We ran r2SCAN+SOC on valence-band holes in Co2 Ga1 Nb2 Sb1 in #122 (remark: The undoped crystal's own electrons and holes change the coefficient by 10 μV/K or more up to 10¹⁹ per cm³ at 900 K, and the second set's often at heavier doping and lower temperature too. Those values hang on the gap, and on giving electrons and holes the same relaxation time. HSE06 gives these bands a gap of 1.22 eV) and found that its Seebeck coefficient at 600 K (doping 1e+18 per cm³) is 676 μV/K, its Seebeck coefficient at 600 K (doping 1e+19 per cm³) is 480 μV/K, its Seebeck coefficient at 600 K (doping 1e+20 per cm³) is 297 μV/K and its Seebeck coefficient at 600 K (doping 1e+21 per cm³) is 169 μV/K.

When holes in TlPt2Se3 in P-3m1 is calculated with HSE06+SOC, the Seebeck coefficient at 600 K (doping 1e+18 per cm³) is 577 μV/K, the Seebeck coefficient at 600 K (doping 1e+19 per cm³) is 383 μV/K, the Seebeck coefficient at 600 K (doping 1e+20 per cm³) is 212 μV/K and the Seebeck coefficient at 600 K (doping 1e+21 per cm³) is 75 μV/K.

We ran r2SCAN+SOC on holes in Tl3ScF6 in Fm-3m and found that its Seebeck coefficient at 600 K (doping 1e+18 per cm³) is 743 μV/K, its Seebeck coefficient at 600 K (doping 1e+19 per cm³) is 544 μV/K, its Seebeck coefficient at 600 K (doping 1e+20 per cm³) is 347 μV/K and its Seebeck coefficient at 600 K (doping 1e+21 per cm³) is 157 μV/K.

We ran HSE06+SOC on valence-band holes in As1 Bi1 Ca3 in #59 and found that its Seebeck coefficient at 600 K (doping 1e+18 per cm³) is 574 μV/K, its Seebeck coefficient at 600 K (doping 1e+19 per cm³) is 377 μV/K, its Seebeck coefficient at 600 K (doping 1e+20 per cm³) is 188 μV/K and its Seebeck coefficient at 600 K (doping 1e+21 per cm³) is 64 μV/K.

When valence-band holes in Mo1 Se8 W3 in #187 is calculated with HSE06+SOC, the Seebeck coefficient at 600 K (doping 1e+18 per cm³) is 616 μV/K, the Seebeck coefficient at 600 K (doping 1e+19 per cm³) is 418 μV/K, the Seebeck coefficient at 600 K (doping 1e+20 per cm³) is 225 μV/K and the Seebeck coefficient at 600 K (doping 1e+21 per cm³) is 62 μV/K.

We ran r2SCAN+SOC on electrons in La3BiO6 in R-3 (remark: The electrons are so heavy that they may hop rather than move in bands, which the calculation assumes) and found that its Seebeck coefficient at 600 K (doping 1e+18 per cm³) is -749 μV/K, its Seebeck coefficient at 600 K (doping 1e+19 per cm³) is -551 μV/K, its Seebeck coefficient at 600 K (doping 1e+20 per cm³) is -352 μV/K and its Seebeck coefficient at 600 K (doping 1e+21 per cm³) is -142 μV/K.

When mobile electrons in Mg2 O4 Pd1 in #74 is calculated with r2SCAN+SOC (remark: The undoped crystal's own electrons and holes change the coefficient by 10 μV/K or more up to 10¹⁸ per cm³ at 900 K, and the second set's often at heavier doping and lower temperature too. Those values hang on the gap, and on giving electrons and holes the same relaxation time. r2SCAN usually makes a gap too narrow. HSE06 gives these bands a gap of 2.47 eV), the Seebeck coefficient at 600 K (doping 1e+18 per cm³) is -684 μV/K, the Seebeck coefficient at 600 K (doping 1e+19 per cm³) is -486 μV/K, the Seebeck coefficient at 600 K (doping 1e+20 per cm³) is -293 μV/K and the Seebeck coefficient at 600 K (doping 1e+21 per cm³) is -127 μV/K.

When electrons in LuSF in R-3m is calculated with r2SCAN+SOC, the Seebeck coefficient at 600 K (doping 1e+18 per cm³) is -626 μV/K, the Seebeck coefficient at 600 K (doping 1e+19 per cm³) is -428 μV/K, the Seebeck coefficient at 600 K (doping 1e+20 per cm³) is -236 μV/K and the Seebeck coefficient at 600 K (doping 1e+21 per cm³) is -83 μV/K.

We ran r2SCAN+SOC on mobile electrons in Ge3 O25 P6 Si2 in #163 and found that its Seebeck coefficient at 600 K (doping 1e+18 per cm³) is -531 μV/K, its Seebeck coefficient at 600 K (doping 1e+19 per cm³) is -335 μV/K, its Seebeck coefficient at 600 K (doping 1e+20 per cm³) is -155 μV/K and its Seebeck coefficient at 600 K (doping 1e+21 per cm³) is -30 μV/K.

We ran HSE06+SOC on valence-band holes in F1 N1 Si2 Sr6 in #225 and found that its Seebeck coefficient at 600 K (doping 1e+18 per cm³) is 372 μV/K, its Seebeck coefficient at 600 K (doping 1e+19 per cm³) is 281 μV/K, its Seebeck coefficient at 600 K (doping 1e+20 per cm³) is 118 μV/K and its Seebeck coefficient at 600 K (doping 1e+21 per cm³) is 40 μV/K.

We ran HSE06+SOC on mobile electrons in Cu6 S8 Ta1 V1 in #115 and found that its Seebeck coefficient at 600 K (doping 1e+18 per cm³) is -681 μV/K, its Seebeck coefficient at 600 K (doping 1e+19 per cm³) is -484 μV/K, its Seebeck coefficient at 600 K (doping 1e+20 per cm³) is -291 μV/K and its Seebeck coefficient at 600 K (doping 1e+21 per cm³) is -128 μV/K.

We ran HSE06+SOC on mobile electrons in monoclinic SiP2O7 in #14 and found that its Seebeck coefficient at 600 K (doping 1e+18 per cm³) is -503 μV/K, its Seebeck coefficient at 600 K (doping 1e+19 per cm³) is -307 μV/K and its Seebeck coefficient at 600 K (doping 1e+20 per cm³) is -132 μV/K.